| Formula | Space group | System | Method | Remark | Result |
|---|---|---|---|---|---|
| dissociative attachment of a free electron to OsS3 (gas phase, products OsS2⁻ and S) | - | - | CCSD(T)//ωB97X-D3(BJ) | not checked against measurements; some of this molecule's thresholds have a large triples correction; includes a large, rough spin-orbit shift | thermochemical threshold at 0 K 1.99 eV |
| Si(100)-(2×1), with one NH2 and one H on each dimer, and every NH2 on the same side of the row | - | band of the antisymmetric N-H stretch of NH2 bonded to Si (3 modes per cell) at the reacting site before the step N-H* + SiMe3(NMe2) → N-SiMe3* + HNMe2, 1.2 nm² cell | rev-vdW-DF2 | not checked against measurements | integrated IR absorption intensity per cell, polarised along the surface normal 2.3 km/mol |
| proton bonded to O at the 180° domain wall on (010) in polar orthorhombic (Pca2₁) ZrO2 | - | with the tetragonal pattern kept and the polar layers in register, charge +1, defect at (0.25, 0.75, 0.25) of the non-polar parent's cell, 3-fold O site, one defect per 54 Å² of wall | PBEsol on r²SCAN+rVV10 geometries | not checked against measurements; the proton changes its anion as the wall passes; uncorrected for its images' field, which can attract the wall | absolute value of the defect energy difference between the two domains 0.008 eV |
| the gas-phase dissociative ionization e⁻ + ZnCl(NH2) → Zn(NH2)⁺ + Cl + 2 e⁻ | - | - | ωB97M-V//ωB97X-D3(BJ) | not checked against measurements | thermochemical threshold at 0 K 12.59 eV |
| dissociative (e,2e) reaction of gas-phase RhHF2 leading to neutral RhHF and the F⁺ ion | - | - | r²SCAN-D4//ωB97X-D3(BJ) | not checked against measurements | thermochemical threshold at 0 K 21.83 eV |
| bare (110) face of molybdenum | - | reaction [O]* + MoCl5 → Cl* + [O]MoCl4 at a full inhibitor layer of butanoic acid (bound by nPrCOOH → C4H7O* + O* + ½ H2; 3.9 per nm²), 1.54 nm² cell, gas at 10 Pa | transition-state theory on rev-vdW-DF2//r²SCAN+rVV10 | not checked against measurements; with estimated vibrations | log10 of the backward rate constant (s⁻¹) at 400 °C 4.6; −kB d ln k_des/d(1/T) of the gaseous product at 400 °C 1.05 eV; decadic logarithm of the rate constant for release of the gaseous product from the surface in s⁻¹ at 400 °C 9.9; log10 γ (γ = reaction probability per collision) at 400 °C -5.5 |
| HfO2 (polar orthorhombic Pca2₁) doped with Ca on 3.12% of the cation sublattice and charge-balanced by vacancies on 1.56% of O sites | - | (111) film at 0% biaxial strain, one quasi-random Hf31CaO63 cell, single domain, axis 1 the long one and 3 along the polarization as counted from fluorite | r²SCAN+rVV10 | not checked against measurements | elastic stiffness constant C11 394 GPa; elastic stiffness constant C22 400 GPa; elastic stiffness constant C33 397 GPa; elastic stiffness constant C23 131 GPa; elastic stiffness constant C13 120 GPa; elastic stiffness constant C12 153 GPa |
| bare Ru(0001) | - | reaction Hf(OiPr)4 → C12H27HfO4* + H* (by C-H scission; Hf(OiPr)4 = tetraisopropoxohafnium), 1.57 nm² cell, gas at 10 Pa | transition-state theory on r²SCAN+rVV10 | this method missed its lab check on sticking probabilities; assumes that the H is carried off; with estimated vibrations | log10 of the net rate per site in s⁻¹ at 150 °C, ignoring competing reactions 4.1; log10 of the net rate per site in s⁻¹ at 250 °C, ignoring competing reactions 4.1; log10 of the net rate per site in s⁻¹ at 350 °C, ignoring competing reactions 4.0; log10 of the net rate per site in s⁻¹ at 450 °C, ignoring competing reactions 4.0 |
| Ti | P63/mmc | Cu impurity | DFT (r2SCAN) | this method missed its lab check on differences between solutes | equilibrium activation energy for diffusion by the vacancy mechanism, relative to its most stable site 3.17 eV |
| Pt2Al3 in amorphous form | - | melt-quenched | r²SCAN on PBEsol geometries | a learned potential made the glass | Fermi-level density of states 0.28 states/(eV atom); energy above the P-3m1 crystal 0.243 eV/atom |
| freestanding (010)-oriented ZrO2 thin film 6 cation layers thick, cut from the ferroelectric orthorhombic Pca2_1 phase | - | polar axis c, 2×1 cell, bare | r²SCAN+rVV10 | not checked against measurements; the k-mesh can miss a band edge | Eea relative to the bulk conduction-band edge (mean of both sides) 3.90 eV |
| metathesis reaction In(CH3)3 + SiH(CH3)3 → InH(CH3)2 + Si(CH3)4 in the gas phase | - | - | PBE0-D3(BJ)//ωB97X-D3(BJ) | not checked against measurements | molar reaction enthalpy ΔrH at T = 298 K -27.7 kJ/mol |
| the gas-phase dissociation SiH2(SiMe3) → SiH2 + SiMe3 | - | - | CCSD(T)//ωB97X-D3(BJ) | not checked against measurements | BDE at 0 K 2.53 eV |
| gas-phase dissociative ionization e⁻ + B(CH2Ph)Cl2 → BCl2⁺ + CH2Ph + 2 e⁻ | - | - | PBE0-D3(BJ)//ωB97X-D3(BJ) | not checked against measurements | thermochemical threshold at 0 K 11.25 eV |
| amorphous HfO2 with 6.7 OH/nm² | - | reaction O-H* + BCl3 → O-BCl2* + HCl, 1.19 nm² cell | r²SCAN+rVV10 | not checked against measurements; one patch of a glass that a learned potential made | overall reaction energy, separated reactants to separated products -1.03 eV |
| decomposition of adsorbed CHCHCHCC to adsorbed CHCHCC and adsorbed CH on the Cu(111) surface | - | - | harmonic transition-state theory on optB88-vdW//rev-vdW-DF2 | the same calculation in rev-vdW-DF2 missed its lab check on barriers | base-10 logarithm of the forward reaction rate constant in s⁻¹ at 200 °C -5.0; base-10 logarithm of the forward reaction rate constant in s⁻¹ at 300 °C -1.9; base-10 logarithm of the forward reaction rate constant in s⁻¹ at 400 °C 0.3; log10 of the backward rate constant in site⁻¹ s⁻¹ at 300 °C and unit coverages 9.7 |
| fragmentation of a free NbH molecule into atomic niobium and the H⁻ anion upon electron capture | - | - | CCSD(T)//ωB97X-D3(BJ) | not checked against measurements | thermochemical threshold at 0 K 1.97 eV |
| Si0.25Ge0.75(001)-(2×1):H, with the reaction site excluded from the H coverage | - | reaction SiHCl3(g) → SiHCl2* + Cl* (dissociative adsorption) at the two atoms of one dimer (bare Si and bare Si), 2.51 nm² cell | r²SCAN+rVV10 | one random arrangement of the alloy | zero-point correction to Ea from the adsorbed state -0.01 eV; zero-point correction to ETS, with the separated reactants as the zero of energy 0.00 eV; ZPE correction to the adsorption energy of the unreacted adsorbed state 0.01 eV; zero-point energy correction to the reaction energy from the separated reactants to the product 0.02 eV |
| Al(CH2CHCH2)(C2H5)2 adsorbate on the Al/Co-terminated CoAl(110) facet | - | - | r²SCAN+rVV10//rev-vdW-DF2 | the same calculation in rev-vdW-DF2 missed its lab check on binding energies; a bond is so stretched that an adsorbate may be little more than its pieces; the slab's lower magnetic state isn't used | adsorption free energy in the harmonic approximation at 200 °C and 10 Pa -1.69 eV; adsorption free energy in the harmonic approximation at 300 °C and 10 Pa -1.40 eV; adsorption free energy in the harmonic approximation at 400 °C and 10 Pa -1.11 eV |
| calcium rhodium phosphide (CaRh2P2) | I4/mmm | r2SCAN structure | HSE06 + Boltzmann transport with a constant mean free path | the same calculation in r2SCAN missed its lab check; so anisotropic that a polycrystal's value can lie far from the mean | 295 K ordinary Hall coeff. (low field, B along a, − for electrons, + for holes) 0.384 ×10⁻¹⁰ m³/C; low-field ordinary RH (295 K, H ∥ c) 1.95 ×10⁻¹⁰ m³/C; orientationally averaged weak-field ordinary Hall coefficient at 295 K 0.905 ×10⁻¹⁰ m³/C |
| lithium niobium oxide (LiNbO3) | R3c | LiNbO3-type structure, in tension along [10-1-1], other stresses relaxed | DFT (r2SCAN) | - | minimum phonon frequency over q-points commensurate with a small supercell at a tensile strain of 8.8% (excluding acoustic modes at Γ, imaginary given as negative) 2.91 THz |
| the reaction CH3NC(CH3)NCH* + O* → CH3NC(CH3)NC* + OH* on Ni(111) | - | - | harmonic transition-state theory on RPBE//rev-vdW-DF2 | - | log10 of the site-normalized forward rate constant in s⁻¹ at unit coverages, 200 °C -0.1; log10 of the site-normalized forward rate constant in s⁻¹ at unit coverages, 300 °C 2.3; log10 of the site-normalized forward rate constant in s⁻¹ at unit coverages, 400 °C 3.9; log10 of the backward rate constant in site⁻¹ s⁻¹ at 300 °C and unit coverages -1.2 |
| cubic CaF2 | - | point defect H_i, in the lowest form on its migration path | DFT (r2SCAN) | a rival form or path lies close; not checked against measurements | relaxation volume ΔV_rel of the -1 charge state, Fermi energy at the valence band edge 7.9 Å3; Ω_rel for q = -1 with EF at the conduction-band minimum -2.9 Å3 |
| Ge | - | (N_Ge + V_Ge) complex, net spin 1 μB at charge 0 and 0 μB at charge -1 | HISS | the spin is unsure; a lower electronic state was found; such values missed their lab check | Franck–Condon shift dFC in charge state 0, from the geometry of charge state -1 0.21 eV; SHR in charge state 0, from the geometry of charge state -1 18; effective phonon energy ħΩ in charge state 0, along the 0/-1 configuration coordinate 12 meV; Franck–Condon shift dFC in charge state -1, from the geometry of charge state 0 0.26 eV; SHR in charge state -1, from the geometry of charge state 0 18; effective phonon energy ħΩ in charge state -1, along the 0/-1 configuration coordinate 14 meV |